| Crystal | Symmetry | System | Method | Remark | Result |
|---|---|---|---|---|---|
| palladium silicide (Pd$_{2}$Si) | P-62m, no. 189 | Si vacancy (V$_{\mathrm{Si}}$), site with mult. 2, site symm. -6.. | RPBE + dilute-defect thermodynamics | the same calculation in r2SCAN missed its lab check on diffusion in compounds; the crystal distorts easily, so it may depend on the cell | effective formation energy at 300 °C in the stoichiometric crystal 1.32 eV; apparent defect formation energy at 300 °C, 0.2 at.% excess Pd 0.35 eV; apparent defect formation energy at 300 °C, 0.2 at.% excess Si 1.86 eV |
| the aqueous cleavage of the In-N bond of In(OH)2(H2O)-NHIn(OH)2(H2O) (a cluster model of InN) by H3PO4 | - | 3 further explicit waters, etchant at 1 mol/L, a path on which the metal first binds the new group | ωB97M-V/C-PCM//B3LYP-D4 | this method missed its lab check; the metal has fewer neighbors than in many solids, so may react far more easily than its film; the metal may hold too few waters; ωB97M-V's barriers on metals are below measured ones; forms with a further bridge, which can be much lower, were left out | Gibbs energy of activation at 25 °C taken as the largest increase from the reactants or any preceding minimum 82.9 kJ mol⁻¹; common logarithm of the transition-state theory (TST) rate per bond per second in 1 molar etchant at 25 °C -1.7 |
| α-quartz SiO2 | P3221 | As on Si's site, charge -1, atom: As with 4 O at 1.83 to 1.94 Å, part of the defect | PBEsol ΔSCF on r2SCAN geometries | such values missed their lab check | As 3d BE shift referenced to the arsenic-on-silicon defect with charge +1 -4.59 eV |
| Ce-substituted Pca2₁ ZrO$_{2}$, 12.5% of cation sites | - | (001) film, +2% biaxial strain, Zr$_{28}$Ce$_{4}$O$_{64}$ SQS cell, single domain, axis 1 = long axis, axis 3 ∥ P (fluorite reference) | PBEsol | not checked against measurements | stiffness matrix element C11 233 GPa; stiffness matrix element C22 337 GPa; stiffness matrix element C33 322 GPa; stiffness matrix element C23 113 GPa; stiffness matrix element C13 78 GPa; stiffness matrix element C12 78 GPa |
| bare amorphous InGaZnO4 | - | surface Ga atom (bonded to 3 O, and to F of the adsorbate; 1.8 Å below the adsorbate-free surface's top heavy atom) beside reacted XeF2 (split into Xe (on Zn) and 2 × F (on Ga)), coverage 0.86 per nm² | r2SCAN on r2SCAN+rVV10 geometries | one small patch, and a learned potential made the glass; other products may be lower | Bader charge on Ga in the ground state 1.94 e; Bader charge on Ga in the core-hole state, including the charge of the hole 2.33 e |
| nickel monosilicide (NiSi) | Pnma, no. 62 | Ni-site Ge (Ge$_{\mathrm{Ni}}$), Δμ$_{i}$ ≤ 0 and vacancy E$_{f}$ ≥ 0 as the only bounds on the rich limits, no limits from other compounds | r²SCAN | not checked against measurements | E$_{sol}$(Ge), Ni-rich, μ_Ge = E$_{bulk}$(Ge) 3.64 eV; E$_{sol}$(Ge), Si-rich, μ_Ge = E$_{bulk}$(Ge) 2.70 eV |
| Ti(OiPr)4 adsorbed on bare TiN(100) | - | undissociated, 0.56 molecules/nm² | r2SCAN+rVV10 | this method missed its lab check | adsorbate binding energy E$_{b}$ (more negative = stronger binding) -4.38 eV |
| the reactant complex of the gas-phase protolysis MoO2Cl2 + CH3CH(CH3)OH → MoO2(CH3CH(CH3)O)Cl + HCl | - | singlet | ωB97X-D3(BJ) | - | H–Cl distance (bond formed in the reaction) 2.41 angstrom; H-Cl Mayer bond order (bond formed by the reaction) 0.03 |
| solid Cr(C5H4Me)2 | - | crystal of discrete molecules packed in P21/c, 4 f.u. in the primitive cell | PBE0-D4//rev-vdW-DF2 | the same calculation in rev-vdW-DF2 missed its lab check on differences between like compounds | static sublimation energy without vibrational contributions 82.6 kJ mol⁻¹; subl. enthalpy (298 K, ΔE$_{static}$ − 2RT approximation) 77.7 kJ mol⁻¹; D4 dispersion contribution to the static sublimation energy 89.2 kJ mol⁻¹ |
| YRuB2 | Pnma | r2SCAN structure, axes b < a < c | r2SCAN with spin–orbit coupling + Boltzmann transport with a constant mean free path | not checked against measurements | transverse orbital magnetoresistance ratio averaged over three axes for field times mean free path of 100 T nm 2.6 %; transverse orbital magnetoresistance ratio averaged over three axes for field times mean free path of 1000 T nm 77 %; orbital Δρ$_{∥}$/ρ$_{0}$ averaged over three axes at Bℓ = 100 T·nm 0.85 %; orbital Δρ$_{∥}$/ρ$_{0}$ averaged over three axes at Bℓ = 1000 T·nm 16 % |
| wurtzite GaN with Zn on 4.17% of the cation sites and Ge on 4.17% of the cation sites | - | stress-free, one quasi-random Ga44Zn2Ge2N48 cell, single domain | LDA | the same calculation in r2SCAN+rVV10 missed its lab check | d33 piezoelectric coefficient 2.7 pm/V; d31 piezoelectric coefficient -1.5 pm/V; d15 piezoelectric coefficient -3.4 pm/V; effective d33,f of a film clamped by its substrate, along c 1.99 pm/V |
| a-InGaZnO (In:Ga:Zn = 1:1:2) | - | O atom (bonded to 1 In and 3 Zn; to 2 In and 2 Zn without the defect; 3.83 Å from the defect) at an O vacancy holding two H (charge 0; as two H on metals; the missing O was bonded to 1 In and 3 Zn; nearest metals Zn at 1.8 Å, In at 2.1 Å, Zn at 2.1 Å, Zn at 2.6 Å and Zn at 3.5 Å) | r²SCAN | such values missed their lab check; a learned potential made the glass | ¹⁷O quadrupolar coupling constant C_Q -2.10 MHz; quadrupole asymmetry parameter η 0.29 |
| Cu | Fm-3m | Al-S pair (Al on Cu's site and S on Cu's site), 108-site supercell, 2.83 Å apart, on lattice sites 2.53 Å apart, sharing 4 host neighbours | PBEsol on rescaled r2SCAN geometries | the same calculation in r2SCAN missed its lab check on indium's pairs in Cu and Ag | E$_{bind}$ (> 0 attractive, < 0 repulsive) -0.074 eV |
| amorphous Al$_{2}$O$_{3}$ with 7.2×10¹⁴ OH/cm² | - | reaction SiMe2(tBu)(NMe2) → SiMe2(tBu)* + NMe2* (SiMe2(tBu)(NMe2) = (tert-butyl)(dimethylamino)dimethylsilane), 1.11 nm² supercell, gas pressure 10 Pa | transition-state theory on HSE06-D3(BJ)//r2SCAN+rVV10 | r2SCAN+rVV10 missed its lab check on sticking probabilities; a lower path may exist; one patch of a glass that a learned potential made; other bonds change too; the slab has a lower form; with estimated vibrations | log10 of the first-order rate constant for reaction of the adsorbed species, in s⁻¹, at 250 °C -11.5 |
| cyclic adsorbate cyclo[C(CC)CCC(CH$_{3}$)(O)CHCH] on a Ru(10-11) slab | - | - | rev-vdW-DF2 | this method missed its lab check | E$_{form}$ (ref. CH$_{4}$(g), H$_{2}$O(g), H$_{2}$(g)) 9.09 eV |
| zinc-blende InAs | F-43m | C on In's site, charge +1, no free-carrier scattering | r2SCAN + T-matrix and Boltzmann transport | this method missed its lab check on dopants that give free carriers; the defect's scattering is probably a little low; the host's gap nearly or wholly closes in this functional | defect density threshold for 10% suppression of κ$_{ph}$ at T = 300 K 1.1e+19 cm⁻³; defect density threshold for 50% suppression of κ$_{ph}$ at T = 300 K 1.9e+20 cm⁻³ |
| aqueous HF + H$_{3}$O⁺ etch step on an oxidized Ta nitride surface (cluster TaO(OH)$_{2}$-NHTaO(OH)$_{2}$, Ta-N bond broken) | - | 3 more waters included explicitly, 1 mol dm⁻³ etchant with its components already associated, metal first takes up the new ligand | ωB97M-V/C-PCM//B3LYP-D4 | this method missed its lab check; the metal has fewer neighbors than in many solids, so may react far more easily than its film; the metal may hold too few waters; ωB97M-V's barriers on metals are below measured ones; forms with a further bridge, which can be much lower, were left out | Gibbs energy of activation at 25 °C taken as the largest increase from the reactants or any preceding minimum 63.9 kJ mol⁻¹; per-bond log10 TST rate (rate in s⁻¹) for 1 M preassociated etchant at T = 25 °C 1.6 |
| zinc-blende GaP | F-43m | interstitial Cl, in the lowest form on its migration path | HSE06 | a rival form or path lies close; not checked against measurements | defect relaxation volume in charge state +1 at E$_{F}$ = E$_{VBM}$ 24.1 Å3; relaxation volume of the defect with charge +1, electron chemical potential at the CBM 20.9 Å3 |
| N$_{6}$Ta$_{5}$ | P6$_{3}$/mcm, no. 193 | migration of the Al interstitial | RPBE on r2SCAN geometries | not checked against measurements; a lower path may be missing | in-plane migration barrier, (001) plane 3.37 eV; upper bound on the 3D migration barrier 8.64 eV; E$_{sol}$ of Al at the highest saddle point (μ_Al = E$_{bulk}$) 4.52 eV |
| CH$_{3}$CH$_{2}$CHC* → CH$_{3}$CHCHC* + H* on the Si-terminated C54-TiSi$_{2}$(111) surface | - | - | harmonic transition-state theory on RPBE//rev-vdW-DF2 | - | base-10 logarithm of the forward reaction rate constant in s⁻¹ at 200 °C 0.6; base-10 logarithm of the forward reaction rate constant in s⁻¹ at 300 °C 2.7; base-10 logarithm of the forward reaction rate constant in s⁻¹ at 400 °C 4.1; log10 of the reverse rate constant in s⁻¹ at 300 °C, per site at unit coverages 6.7 |
| the gas-phase dissociative ionization e⁻ + TaF(OH) → Ta(OH)⁺ + F + 2 e⁻ | - | - | ωB97M-V//ωB97X-D3(BJ) | not checked against measurements; a ground state's spin is unsure | thermochemical threshold E$_{th}$(0 K) 13.48 eV |
| splitting of chemisorbed SiHN(CH$_{3}$)$_{2}$ into adsorbed SiN(CH$_{3}$)$_{2}$ and a hydrogen adatom on Si-terminated NiSi$_{2}$(111) | - | - | RPBE//rev-vdW-DF2 | - | activation energy from the adsorbed reactant 0.50 eV |
| slab model of the orthorhombic Pca21 HfO$_{2}$ (111) surface (free-standing, 5 cation layers) | - | polarization axis c, +1.5% applied biaxial strain, 1 OH⁻ bound to the positively poled surface and as many H⁺ to the negatively poled one per 46 Å² cell | LDA on r2SCAN+rVV10 geometries | not checked against measurements | surface energy per unit area (mean of both faces, relative to the equally strained crystal and free H2O at 0 K) 1.24 J m-2; energy relative to the bulk monoclinic (P21/c) phase without strain and free H2O at 0 K 442.5 meV per cation; bulk energy difference ΔE (equally strained parent crystal minus unstrained monoclinic P21/c) 84.3 meV per cation; H$_{2}$O uptake energy of the bare film, normalised to the number of charge pairs placed on its faces (negative if favourable) -2.570 eV |
| gas-phase electron-impact dissociative ionization e + TiCl$_{2}$Br$_{2}$ → TiCl$_{2}$Br⁺ + Br + 2e | - | - | B2GP-PLYP-D3(BJ)//ωB97X-D3(BJ) | not checked against measurements | thermochemical threshold E$_{th}$(0 K) 12.06 eV |
| slab model of the orthorhombic Pca21 Hf$_{0.5}$Zr$_{0.5}$O$_{2}$ (100) surface (free-standing, 6 cation layers) | - | polar axis c, Hf and Zr in alternate planes, 1×2 cell, bare, doped with 2 N for O and 1 O vacancy per 51 Å² cell, dopants in the middle layers | LDA on r2SCAN+rVV10 geometries | not checked against measurements; the doped film is only metastable | solution energy with NH$_{3}$ consumed and H$_{2}$O released 3.127 eV per N |
| gas-phase dissociative electron attachment e⁻ + AlH2(NHMe) → AlH(NHMe) + H⁻ | - | - | B2GP-PLYP-D3(BJ)//ωB97X-D3(BJ) | not checked against measurements | thermochemical threshold E$_{th}$(0 K) 3.06 eV |
| a-InGaZnO (In:Ga:Zn = 1:3:2) | - | O atom (of a hydroxyl; neighbours Zn at 2.08 Å (which has 5 O), In at 2.27 Å (6 O), In at 2.32 Å (6 O); H at 0.971 Å; 0.97 Å from the defect) at interstitial H (charge +1; as a hydroxyl; nearest metals Zn at 2.4 Å, In at 2.5 Å, In at 2.8 Å, Ga at 2.9 Å and Zn at 2.9 Å), broadened by 1 eV, energy scale aligned to the experimental peak of ZnO | r2SCAN with half a core hole | such values missed their lab check; a learned potential made the glass | onset energy of the oxygen K-edge NEXAFS spectrum at the 0.25 Mb level 533.52 eV; center of gravity of the O K-edge absorption from 528 to 548 eV 539.73 eV; position of the 1st of 3 absorption peaks at the O K edge 535.3 eV; position of the 2nd of 3 oxygen K-edge absorption peaks 536.6 eV; energy of the 3rd of 3 peaks in the O K-edge XAS spectrum 538.9 eV |
| N-doped Ru(0001)/bcc Ta(110) coincidence interface | - | one impurity atom per 0.76 nm², near-coincidence match of 6:5 surface cells, in-plane rotation 19.5°, misfit accommodated by straining the tantalum 0.2% and -1.8% | PBEsol | the same calculation in r2SCAN missed its lab check; an idealized interface, with no sites tried inside the Ta; the conductor would break within itself first | Rice-Wang change in cleavage work per impurity atom (negative when embrittling), impurity left on the Ru side of the cleaved interface 0.60 eV |
| bare (110) face of NiAl | - | MoCl5 adsorbed on a full inhibitor layer of aniline (bound by aniline → C6H6N* + ½ H2; 4.3 per nm²), 0.92 nm² of surface per supercell | rev-vdW-DF2//r2SCAN+rVV10 | not checked against measurements; the adsorbed precursor is ionized, so this holds only at about one per cell | molecular ΔE$_{ads}$ (negative for binding) -0.75 eV |
| In-doped Cu(111)/bcc Ta(110) coincidence interface | - | one impurity atom per 0.78 nm², near-coincidence match of 14:10 surface cells, in-plane rotation 10.2°, misfit accommodated by straining the tantalum 3.1% and -2.7% | r²SCAN | not checked against measurements; an idealized interface, with no sites tried inside the Ta; the conductor would break within itself first | free-surface segregation energy of a substitutional solute in copper, segregated to the Cu fracture surface (negative if bound) -1.22 eV |
| a-InGaZnO (In:Ga:Zn = 2:1:3) | - | In atom (bonded to 6 O; 3.07 Å from the defect) at interstitial H (charge -1; as H on metal; nearest metals Zn at 1.6 Å, Zn at 1.7 Å, In at 2.9 Å, In at 3.1 Å and Zn at 3.3 Å) | LAK on r2SCAN geometries | such values missed their lab check, which had only other elements; a learned potential made the glass; usually not the lowest form at this charge | ¹¹⁵In NQCC (C_Q) -83 MHz |
| bare Co(0001) surface | - | ordered monolayer of the alkyne C6H10 (R-C≡CH → RCC* + ½ H2, R = butyl), 1-molecule cell, 4.76 molecules/nm² | optB88-vdW on rev-vdW-DF2 geometries | this kind of calculation missed its lab check; such changes were mostly too negative; noisy by about 0.05 eV | work function shift relative to the uncoated surface -1.31 eV |